DFT results

With r2SCAN, we obtain for the (10-10) facet of hexagonal LaAu2In [P63/mmc, no. 194] (12.5 Å thick film) a near-Fermi-level density of states (DOS, window half-width ≈ 0.2 eV) of 0.607 states/eV per atom.
Calculations on a Zn dopant on a Bi site (Zn_Bi) in tetragonal bismuth oxyselenide (Bi2O2Se) [I4/mmm, no. 139] (1 in every 10 substituted) with PBEsol+D3 yield a calculated HOMO-LUMO gap of 0.000 eV.
Calculations on monoclinic FeRuPd6Ni4 [C2/m, no. 12] with PBEsol (remark: doubtful: it relaxed to a cell whose proportions differ from the given one's by over 8%) yield a bulk modulus B of 203 GPa.
With MEAM (force field), we obtain for MnCo5Ni4 [Pmmm] a Debye temperature derived from elastic moduli of 468.0 K.
With WC, we obtain for a Bi dopant on a Cd site (Bi_Cd) in orthorhombic CdHg3S4 [Pmn21, no. 31] (1 in every 4 substituted) (remark: doubtful: it includes the strain energy of another functional's geometry) a substitution energy E_sub of 1.7 eV.
Calculations on the (110) facet of orthorhombic Cd4S3Se [Pmn21, no. 31] (10.9 Å thick film) with HSE06 yield a calculated band-gap energy of 2.5 eV.
Calculations on trigonal Hg3In2GaTe3I3 [P31m, no. 157] with RS-DDH yield a calculated band-gap energy of 1.6 eV.
Calculations on neutral H in an interstitial position (H_i) in rhombohedral BaLa2Pt [R-3m, no. 166] (28-atom supercell) with PBEsol yield a near-Fermi-level density of states (DOS, window half-width ≈ 0.4 eV) of 1.311 states/eV per atom.
Calculations on TaNbW2Co6Ni6 [Imm2] with PET-OMat-S (machine-learned potential) yield a bulk modulus B of 237 GPa.
With HISS, we obtain for the (110) facet of tetragonal Hf4ZrC5 [I4/m, no. 87] (15.5 Å thick film) (remark: doubtful: it includes the strain energy of another functional's geometry) a surface energy σ of 3.0 J/m².
Calculations on the (001) facet of orthorhombic Ta6Cr5Mn [Immm, no. 71] (13.0 Å thick film) with PBEsol yield a surface energy σ of 3.1 J/m².
Calculations on rhombohedral Y5Hf3As8 [R-3m, no. 166] with r2SCAN yield a near-Fermi-level density of states (DOS, window half-width ≈ 0.4 eV) of 0.298 states/eV per atom.